Computed values

MgCdCl₄ in C2/m, No. 12, isolated sheet, 1 ML | PBE+D3(BJ) | cleaving energy 0.2 J m-2
SnGe$_{3}$ in P3m1, trigonal, (11$\bar{2}$0)-oriented surface, H-passivated thin film, t = 4.2 Å | LDA | ionization potential 5.4 eV
cubic Laves phase LaAl2 in Fd-3m | PBEsol | formation energy from the elements -0.5 eV/atom; vs expt.: formation enthalpy -36 kcal/mol (298 K)
rock salt CsF, Rb$_{\mathrm{Cs}}$, substituted fraction x = 1/16 | LDA | calculated maximum gap around the Fermi energy 5.077 eV | calculated electronic gap between occupied and empty levels 5.077 eV; vs expt.: undoped CsF (NaCl structure, Fm-3m): band gap 9.8 eV
ilmenite-type NbNaO$_{3}$ in R$\bar{3}$, rhombohedral | PBE | bulk modulus K 78 GPa; vs expt.: NbNaO3 (Pbcm): bulk modulus 157.5 GPa (298 K)
Mg$_{4}$SeTe$_{3}$ in P$\bar{4}$m2, tetragonal, P$_{\mathrm{Se}}$, substituted fraction x = 1/4 | PBEsol+D3(BJ) | net spin magnetic moment per cell 1 μ_B | maximum atom-resolved spin moment 0.540 μ_B
Ti$_{3}$CN$_{2}$ in P$\bar{3}$m1, trigonal, (10$\bar{1}$0)-oriented surface, 10.5 Å thick | r2SCAN | work function φ 3.9 eV
3R-MoS2 in R3m, sheet, 4 layers | PET-MAD-S 1.6+D3(BJ) (machine-learned potential) | cleaving energy 0.5 J m-2
Zn$_{4}$SnCdMg$_{2}$O$_{8}$ in P1, triclinic | SevenNet-l3i5 (machine-learned potential) | polycrystalline shear modulus in the Voigt-Reuss-Hill approximation 20.25 GPa | Young's modulus E in the Hill approximation 56.93 GPa | largest normal-mode wavenumber at the simulation cell's Brillouin-zone center 497.5 cm-1 | energy of mixing ΔE$_{mix}$ (reference states: MgCdZn$_{2}$O$_{4}$ and MgSnZn$_{2}$O$_{4}$, both in space group P1) -7.265 meV/atom | Hill-averaged Poisson ratio 0.406 | longitudinal sound velocity v$_{l}$ (polycrystalline) 5.010 km/s
AlCdTi$_{4}$C$_{2}$ in P$\bar{6}$m2, hexagonal | PET-OMat-S (machine-learned potential) | bulk modulus K 123 GPa
orthorhombic W$_{2}$C, Cl$_{\mathrm{C}}$, substituted fraction x = 1/8 | PBEsol | average DOS within approximately ±0.4 eV of the Fermi level 0.490 states/eV per atom
C40 NbSi2 in P6422, (0001) surface, 11.0 Å film | LDA | work function φ 4.3 eV; vs expt.: NbSi2 (P6222): work function 4.19 eV (298 K)
In$_{3}$P$_{2}$Sb in P3m1, trigonal, (11$\bar{2}$0)-oriented surface, 6.5 Å thick | PBEsol | average distance from each atom to its closest neighbor 2.583 Å | height difference between the highest and lowest nuclei in the film 5.268 Å | shortest interatomic distance 2.514 Å
RbCsClI in P4mm, tetragonal, V$_{\mathrm{Cl}}^{0}$, 32-atom host supercell | r2SCAN | net spin magnetic moment per cell 0.998 μ_B | maximum atom-resolved spin moment 0.011 μ_B
Ge$_{3}$Si$_{3}$N$_{8}$ in P$\bar{6}$, hexagonal, C$_{\mathrm{N}}$ (next to 1 Ge and 2 Si), 6.25% C substitution | HSE06@PBE | calculated maximum gap around the Fermi energy 2.181 eV | calculated electronic gap between occupied and empty levels 2.021 eV | net spin magnetic moment per cell 1 μ_B | maximum atom-resolved spin moment 0.234 μ_B
GeSn$_{2}$N$_{4}$ in Pm, monoclinic, C$_{\mathrm{N}}$ (site 8 of 8), substituted fraction x = 1/16 | PBE | net spin magnetic moment per cell 1 μ_B | maximum atom-resolved spin moment 0.385 μ_B